DFT results

the reaction CH2NH2* → CH2* + NH2* on Ru(10-15) / harmonic transition-state theory on RPBE//rev-vdW-DF2 / log10 of the forward rate constant in s⁻¹ (200 °C) 3.1 / log10 of the forward rate constant in s⁻¹ (300 °C) 4.9 / log10 of the forward rate constant in s⁻¹ (400 °C) 6.3 / log10 of the backward rate constant in s⁻¹ (300 °C, per site at unit coverages) -1.1
cyclo[CH2CH2CH2CH2CH2]* → cyclo[CH2CH2CH2CH2CH]* + H* on Mo(111) / harmonic transition-state theory on rev-vdW-DF2 (remark: this method missed its lab check on barriers) / log10 of the forward rate constant in s⁻¹ (200 °C) 9.5 / log10 of the forward rate constant in s⁻¹ (300 °C) 9.8 / log10 of the forward rate constant in s⁻¹ (400 °C) 10.1 / log10 of the backward rate constant in s⁻¹ (300 °C, per site at unit coverages) 6.7 / log10 of the reaction probability per collision from the gas (300 °C) -1.2